La4O9Y2 [R3] by DFT (r2SCAN) -> ΔH_f -3.71 eV/atom
YCuTi2O6 [Pmn21] by hybrid DFT (HSE06) -> calculated direct gap E_g,dir 2.076 eV
SnGe3 [R3m], -1% biaxial strain in the (11-20) plane by PET-MAD-S 1.6 (machine-learned potential) -> volume per atom 25.8 Å3/atom
CdCs4F12Ni3 [R-3m] by LAK -> maximum local spin moment 1.765 μ_B
NbO4W [Pmn2_1], applied [100]–[001] shear of +3% by DFT-PBE -> electronic density of states near the Fermi level (within about 0.4 eV) 0.416 states/eV per atom
S2Se8Ti3V2 [P3m1] by DFT-PBE -> calculated energy band gap 0.00 eV
Cr3FeO6 [R3] by rigid-ion Morse (force field) -> elastic stiffness coefficient c44 126.2 GPa, Poisson's ratio ν_H in the Hill approximation 0.290, aggregate compressional wave velocity V_P 8.606 km s⁻¹, polycrystalline transverse sound velocity 4.678 km s⁻¹, Debye temperature from elastic constants 727.4 K
AlO6Sr2Ta [P4/mmm] by HSE06@PBE -> calculated direct gap E_g,dir 3.547 eV
C2SiW [P3m1] by DFT-PBE -> electronic density of states near the Fermi level (within about 0.2 eV) 0.389 states/eV per atom
In3AlO6 [R3] by DFT-PBE (remark: without LO-TO splitting) -> ω_max(Γ) 607 1/cm
Co3Fe2Ni2 [I4mm], +3.6% uniaxial strain parallel to [110] by MEAM (force field) -> volume per atom 11.4 Å3/atom
Ge5C3 [P-43m], on the lattice of Si5C3 by DFT-PBE (remark: doubtful; without LO-TO splitting) -> ω_max(Γ) 700 1/cm